Computed values

Crystal  Space group  Functional  Cell volume per atom [A^3/atom]
Sc6HfZr6TaN16  R-3m  r2SCAN  12.3
Ba2LaPN4  P21/m  r2SCAN  18.9
half-Heusler RhHfSb  F-43m  r2SCAN  20.5
NbZrN2  P6_3/mmc  r2SCAN  11.3